Simulation summary

Compound, Space group, System, Theory, Remark, "Threshold defect concentration (10% decrease in lattice thermal conductivity κ_lat, 300 K) [per cm³]", "Threshold defect concentration (50% decrease in lattice thermal conductivity κ_lat, 300 K) [per cm³]"
tetragonal germanium dioxide, -, "Mg in an interstitial position (Mg_i), defects of charge +2, no scattering by free electrons or holes, mean over crystal directions", HSE06 (partly with r²SCAN force constants) + T-matrix and Boltzmann transport, the same calculation in r2SCAN missed its lab check on dopants that give free carriers; the defect's scattering is probably a little low, 1.4e+19, 2.3e+20
zinc-blende aluminum phosphide, F-43m, "F in an interstitial position (F_i), charge state -1, free-carrier scattering neglected", HSE06 (partly with r²SCAN force constants) + T-matrix and Boltzmann transport, "the same calculation in r2SCAN missed its lab check on dopants that give free carriers; the defect's scattering is probably a little low; rough, as an atom is too loosely held to be harmonic", 4e+18, 6.1e+19
rutile tin dioxide, P4_2/mnm, "Se substitutional on O (Se_O), charge state 0, optimized geometry with off-center Se, directional average", r²SCAN + T-matrix and Boltzmann transport, this method missed its lab check, 1.8e+19, 2.8e+20
gallium arsenide, -, "Pt substitutional on Ga (Pt_Ga), charge state +1, free-carrier scattering neglected", PBEsol (partly with r²SCAN force constants) + T-matrix and Boltzmann transport, "the same calculation in r2SCAN missed its lab check on dopants that give free carriers; the defect's scattering is probably a little low; rough, as its electronic state depends on the k-points; the force constants are rough; sensitive to a small gap between the defect's levels", 2e+18, 4.2e+19
germanium, -, "substitutional Ir (Ir_Ge), neutral charge state with 1 unpaired electron", PBEsol (partly with r²SCAN force constants) + T-matrix and Boltzmann transport, "the same calculation in r2SCAN missed its lab check; leaves out scattering by the defect's spin or reorientation; from a small supercell, whose images affect the defect strongly; the host's gap nearly or wholly closes in this functional; sensitive to a small gap between the defect's levels", 5.3e+18, 1.1e+20
corundum-type gallium oxide, -, "Si in an interstitial position (Si_i), defects of charge +4, no scattering by free electrons or holes, mean over crystal directions", HSE06 (partly with r²SCAN force constants) + T-matrix and Boltzmann transport, the same calculation in r2SCAN missed its lab check on dopants that give free carriers; the defect's scattering is probably a little low, 2.3e+19, 4e+20
rhombohedral indium gallium zinc oxide, R3m, "Sr substitutional on Zn (Sr_Zn), ordered structural model, uncharged defect, orientation-averaged", r²SCAN + T-matrix and Boltzmann transport, "this method missed its lab check; the real, disordered material conducts heat much less well", 1.1e+19, 2.8e+20
diamond (carbon), -, "substitutional Zn (Zn_C), neutral charge state, spin magnetic moment 2 μ_B", r²SCAN + T-matrix and Boltzmann transport, "this method missed its lab check; leaves out scattering by the defect's spin or reorientation; rough, as its spin state depends on the k-points", 5.8e+17, 8.9e+18